Simulation summary

monoclinic ZrO2 [P21/c], C on O's site next to Hf on Zr's site, charge -1, spin 1/2, on the O site with 4 Zr at a mean 2.21 Å, about C1 symmetry, nucleus: Zr with 6 O at 2.05 to 2.31 Å and 1 C at 2.27 Å, 2.27 Å from the atom with the most spin by DD-PBE0 on HSE06 geometries (remark: this charge is never the stable one; the isotropic part lacks core polarization) -> ⁹¹Zr anisotropic hyperfine coupling constant b (A∥ = a + 2b) -18.7 MHz